Computed values

We ran PET-OMAD-S (machine-learned potential) on orthorhombic ZrSc$_2$Pt$_3$In$_3$ in Amm2, orthorhombic and found that its bulk modulus B is 126 GPa.

When monoclinic Cu$_2$Pd$_5$ in C2/m, monoclinic is calculated with EAM (force field), the bulk modulus B is 176 GPa.

When trigonal Zn$_2$SSe in P3m1, trigonal is calculated with Stillinger-Weber (force field), the bulk modulus B is 84 GPa.

We ran PBEsol on orthorhombic Pt$_4$In$_3$Sn in Fmmm, orthorhombic (on the lattice of Pt4In3Ga) and found that its bulk modulus B is 202 GPa.

When tetragonal HfZrInAl in P4mm, tetragonal is calculated with PET-OMAD-S (machine-learned potential), the bulk modulus B is 106 GPa.

When Zn2Sc3AlO8 in R-3m is calculated with SevenNet-l3i5+D3(BJ) (machine-learned potential), the bulk modulus B is 158 GPa.

When tetragonal Zr$_2$HgAl in P4/mmm, tetragonal is calculated with PBEsol, the bulk modulus B is 114 GPa.

When trigonal InGaSSe in P3m1, trigonal is calculated with rev-vdW-DF2, the bulk modulus B is 28 GPa.

We ran r²SCAN on monoclinic IrNTe in P2$_1$/c, monoclinic and found that its bulk modulus B is 191 GPa.

When tetragonal YTiPt$_2$ in P4/mmm, tetragonal (on the lattice of YHfPt2) is calculated with PBEsol, the bulk modulus B is 104 GPa.

When tetragonal CaPd$_5$AlGa in I4mm, tetragonal is calculated with PET-OMat-S (machine-learned potential), the bulk modulus B is 110 GPa.

We ran PET-OMat-S+D3(BJ) (machine-learned potential) on rhombohedral La$_2$SnBr$_2$ in R$\bar{3}$m, rhombohedral and found that its bulk modulus B is 22 GPa.

When tetragonal Ag$_5$Ga$_4$ in I4/mmm, tetragonal is calculated with PET-OMAD-S (machine-learned potential), the bulk modulus B is 87 GPa.

When orthorhombic YTi$_2$Ge$_4$ in Immm, orthorhombic is calculated with PET-OMAD-S (machine-learned potential), the bulk modulus B is 97 GPa.

We ran MACE-MPA-0 (machine-learned potential) on trigonal SrSnTeO$_6$ in P312, trigonal and found that its bulk modulus B is 85 GPa.

When tetragonal La$_2$Pt$_2$In in P4/mbm, tetragonal is calculated with SevenNet-0 (machine-learned potential), the bulk modulus B is 81 GPa.